[r²SCAN] low-density a-InGaZnO₄ model with ρ = 5.24 g·cm⁻³, Ga atom (neighbours O at 1.85, 1.86, 1.88 and 1.91 Å; nearest metal Ga at 3.00 Å; 4.52 Å from the defect) at an O vacancy (charge +1; the missing O was bonded to 2 Ga and 1 Zn; nearest metals Ga at 1.6 Å, Ga at 1.8 Å, Zn at 2.0 Å, Zn at 3.1 Å and Ga at 3.7 Å) (remark: a learned potential made the glass; this form is never the stable one in HSE06): net s spin on the atom (in its PAW sphere) = 0.003 electrons, net p spin on the atom (in its PAW sphere) = 0.004 electrons, net d spin on the atom (in its PAW sphere) = 0.002 electrons
[LAK on r²SCAN geometries] am-Ga₂O₃, O atom (neighbours Ga at 1.88 Å (which has 5 O), Ga at 1.89 Å (3 O), Ga at 1.95 Å (6 O); 3.36 Å from the defect) at an O vacancy (charge +1; the missing O was bonded to 2 Ga; nearest metals Ga at 1.9 Å, Ga at 2.9 Å, Ga at 3.1 Å, Ga at 3.4 Å and Ga at 3.5 Å) (remark: a learned potential made the glass; this form is never the stable one in HSE06): net s spin on the atom (in its PAW sphere) = 0.005 electrons, net p spin on the atom (in its PAW sphere) = 0.070 electrons
[LAK on r²SCAN geometries] amorphous indium gallium zinc oxide with an atomic ratio of In:Ga:Zn = 1:3:6, Zn atom (neighbours O at 1.91, 1.94 and 2.08 Å; nearest metal Zn at 3.00 Å; 1.86 Å from the defect) at an O vacancy (charge +1; the missing O was bonded to 1 In, 1 Ga and 2 Zn; nearest metals Zn at 1.8 Å, Zn at 1.9 Å, Ga at 2.3 Å, In at 2.5 Å and Zn at 2.8 Å) (remark: a learned potential made the glass; this form is never the stable one in HSE06): net s spin on the atom (in its PAW sphere) = 0.054 electrons, net p spin on the atom (in its PAW sphere) = 0.051 electrons, net d spin on the atom (in its PAW sphere) = 0.004 electrons
[r²SCAN] a-GaZnO (Ga:Zn = 1:5), Zn atom (neighbours O at 2.01, 2.06 and 2.11 Å; nearest metal Zn at 2.92 Å; 2.1 Å from the defect) with the most spin in its sphere at an O vacancy (charge +1; the missing O was bonded to 4 Zn; nearest metals Zn at 1.8 Å, Zn at 2.1 Å, Zn at 2.3 Å, Zn at 2.5 Å and Zn at 3.4 Å) (remark: a learned potential made the glass; this form is never the stable one in HSE06): net s spin on the atom (in its PAW sphere) = 0.065 electrons, net p spin on the atom (in its PAW sphere) = 0.038 electrons, net d spin on the atom (in its PAW sphere) = 0.007 electrons
[LAK on r²SCAN geometries] amorphous indium gallium zinc oxide with an atomic ratio of In:Ga:Zn = 1:1:4, In atom (neighbours O at 2.11, 2.12, 2.13, 2.25 and 2.25 Å; nearest metal Ga at 3.25 Å; 4.98 Å from the defect) at an O vacancy (charge +1; the missing O was bonded to 4 Zn; nearest metals Zn at 1.9 Å, Zn at 1.9 Å, Zn at 2.7 Å, Zn at 2.7 Å and Zn at 3.4 Å) (remark: a learned potential made the glass; it may ionize in a larger cell; this form is never the stable one in HSE06): net s spin on the atom (in its PAW sphere) = 0.003 electrons, net p spin on the atom (in its PAW sphere) = 0.001 electrons, net d spin on the atom (in its PAW sphere) = 0.000 electrons